Calculated properties

| Formula | System | Method | Remark | Water coverage [H2O per nm²] |
|---|---|---|---|---|
| the (11-20) surface of α (corundum, R-3c) Ga2O3 | with water at a chemical potential of -1.0 eV from a free molecule's energy at 0 K, lowest termination found | r2SCAN+rVV10 | not checked against measurements | 10.3 |